Computed values

When Ni₅Zn₃ (Cmmm, No. 65) is calculated with r2SCAN, the real permittivity ε′ at 633 nm is -9.7 and the imaginary dielectric function ε_2(633 nm) is 18.
We ran r²SCAN+rVV10 on Y₄PdTe₂Se (P2/m, No. 10) and found that its real permittivity ε′ at 633 nm is 2.9 and its imaginary dielectric function ε_2(633 nm) is 5.7.
When SrNiAs (I4₁md, No. 109) is calculated with r2SCAN, the real permittivity ε′ at 633 nm is -3.8 and the imaginary dielectric function ε_2(633 nm) is 9.0.
When CaAu₂Zn₁₀ (Fmmm, No. 69) is calculated with r2SCAN, the real permittivity ε′ at 633 nm is -19 and the imaginary dielectric function ε_2(633 nm) is 18.
When La3Pt4In4 (Immm) is calculated with r2SCAN, the real permittivity ε′ at 633 nm is 1.2 and the imaginary dielectric function ε_2(633 nm) is 14.
When YRhIn₄ (Cmcm, No. 63) is calculated with r2SCAN, the real permittivity ε′ at 633 nm is -2.5 and the imaginary dielectric function ε_2(633 nm) is 24.
When Y₄PdSn₈ (Pmm2, No. 25) is calculated with r2SCAN, the real permittivity ε′ at 633 nm is -1.3 and the imaginary dielectric function ε_2(633 nm) is 20.
When SrRu2B2 (I4/mmm) is calculated with r2SCAN, the real permittivity ε′ at 633 nm is 7.7 and the imaginary dielectric function ε_2(633 nm) is 8.3.
We ran r2SCAN on La₂Pd₆Sb₃ (P6̄2m, No. 189) and found that its real permittivity ε′ at 633 nm is -0.93 and its imaginary dielectric function ε_2(633 nm) is 20.
When Pd₄Ga₃Si (R3, No. 146) is calculated with r2SCAN, the real permittivity ε′ at 633 nm is 6.8 and the imaginary dielectric function ε_2(633 nm) is 29.
When Pd₈SbP₂ (C2/m, No. 12) is calculated with r2SCAN, the real permittivity ε′ at 633 nm is -6.2 and the imaginary dielectric function ε_2(633 nm) is 17.
When YMg2Ni2 (I4/mmm) is calculated with r2SCAN, the real permittivity ε′ at 633 nm is -8.6 and the imaginary dielectric function ε_2(633 nm) is 18.